DFT results

Calculations on a regular Si–Si bond with an extra H near the interface of SiO₂ on Si₀.₅Ge₀.₅(001) at its own relaxed lattice constant (0.7 Å into the Si0.5Ge0.5 from interface 2) with TASK (remark: one site in one model; a metastable level in HSE06; the passivant doesn't stay bonded at the defect; the same calculation in HSE06 missed its lab check) yield a transition level above valence band of Si0.5Ge0.5 (0/-1) of 0.44 eV. With TASK, we obtain for a near-interface Ge vacancy in a pseudomorphic Si₀.₅Ge₀.₅/Si(001) heterostructure (3.5 Å into the Si0.5Ge0.5 from interface 1) (remark: one site in one model; the same calculation in HSE06 missed its lab check) a transition level above valence band of Si0.5Ge0.5 (-1/-2) of 0.22 eV. With DFT-r2SCAN, we obtain for a Ge vacancy near the interface of HfO2/SiO2 on Si0.5Ge0.5(001) strained to Si (1.7 Å into the Si0.5Ge0.5 from interface 1, the upper (001) face of Si0.5Ge0.5 against SiO2, at a site bonded to 4 Si) (remark: one site in one model; includes a wider rearrangement of the stack; the same calculation in HSE06 missed its lab check) a transition level above valence band of Si0.5Ge0.5 (0/-1) of 0.00 eV.